Calculated properties

crystal & symmetry & case & theory & remark & result \\
\hline
ZrNiSi & Imm2 & (100) slab, thickness t = 3.9 Å & MS1 & - & N(E) within ~0.2 eV of EF 1.022 states/eV per atom \\
Ta2W & P-3m1 & (11-20) slab, thickness t = 9.1 Å & r2SCAN+SOC & - & N(E) within ~0.2 eV of EF 0.964 states/eV per atom \\
BaPd4Ge4 & I4/m & (001) surface, 4.8 Å film & SCAN+rVV10 & - & N(E) within ~0.2 eV of EF 0.164 states/eV per atom \\
YHf4Ru5 & P4/mmm & - & HISS & - & N(E) within ~0.2 eV of EF 0.174 states/eV per atom \\
Rh4Ni & Immm & (001) slab, thickness t = 6.6 Å & PBEsol & - & N(E) within ~0.2 eV of EF 2.005 states/eV per atom; electron spin polarization in an energy window around EF -1.16 %; maximum site-projected spin moment 0.501 μB \\
Ca2MgNi2 & Immm & (100) slab, thickness t = 6.2 Å & r2SCAN+rVV10 & doubtful & N(E) within ~0.2 eV of EF 0.517 states/eV per atom \\
La2PdAl6 & P-3m1 & (10-10) surface, 21.0 Å film & HISS & - & N(E) within ~0.2 eV of EF 0.447 states/eV per atom \\
Ti5In & P-62m & (10-10) slab, thickness t = 13.1 Å & r2SCAN & - & N(E) within ~0.2 eV of EF 1.231 states/eV per atom \\